Calculated properties

r2SCAN meta-GGA run on montebrasite (LiAl(PO4)(OH)) finished: highest polar longitudinal frequency = 3574 cm-1
HSE06 hybrid DFT run on dysprosium iridium silicide (DyIrSi3) in No. 107 finished: undoped conductivity over relaxation time (a, 300 K) = 410 ×10¹⁸ per Ω m s, undoped conductivity over relaxation time (a, 600 K) = 410 ×10¹⁸ per Ω m s, undoped conductivity over relaxation time (a, 900 K) = 410 ×10¹⁸ per Ω m s, undoped conductivity over relaxation time (c, 300 K) = 400 ×10¹⁸ per Ω m s, undoped conductivity over relaxation time (c, 600 K) = 400 ×10¹⁸ per Ω m s, undoped conductivity over relaxation time (c, 900 K) = 400 ×10¹⁸ per Ω m s